Calculations on a Cl atom (bonded to Ta, and to Ru of the surface; one of 2 alike) of intact adsorbed TaCl5 on Ru(0001), with a quarter layer of O in hcp hollows (2×2) (coverage 0.99 per nm²) with PBEsol ΔSCF on r2SCAN+rVV10 geometries (remark: not checked against measurements) yield a core-level shift (CLS) of Cl 2p3/2, after addition of the surface's pre-adsorption work function, with respect to Cl bonded to Ta and 2.32 Å from its heavy neighbour in the free TaCl<sub>5</sub> molecule of -1.43 eV.
With HSE06 ΔSCF on r2SCAN+rVV10 geometries, we obtain for a Cl atom (bonded to Si of the surface) of reacted BCl3 (split into CH3BCl2 (with CH3 from the slab, with no bond to the surface) and Cl (on Si)) on (101) face of alpha-cristobalite SiO<sub>2</sub> with 2.4 O-bound trimethylsilyl groups and 2.4 OH groups per square nanometre (surface coverage 0.61 nm⁻²) (remark: not checked against measurements; one of several forms of this termination; other products may be lower) a Cl 2p3/2 binding energy shift relative to Cl bonded to B in gas-phase BCl<sub>3</sub> of -2.48 eV.